Calculated properties

At the r2SCAN+rVV10 level, SiH3(NMe2) adsorbed on amorphous SiO2 with 4.1 OH per nm² (coverage 0.69 per nm², intact) (remark: this method missed its lab check; one small patch, and a learned potential made the glass; the surface is metastable, as it has a lower form) shows an adsorption energy (negative if bound) of -0.82 eV.

According to HSE06-D3//r2SCAN+rVV10, HCl adsorbed on the amorphous Al2O3 surface carrying 7.2 OH per square nanometre (coverage 0.90 per nm², intact) (remark: not checked against measurements; one small patch, and a learned potential made the glass; the surface is metastable, as it has a lower form; at best metastable, as a reacted form is lower in r2SCAN+rVV10) has an adsorption energy (negative if bound) of -0.53 eV.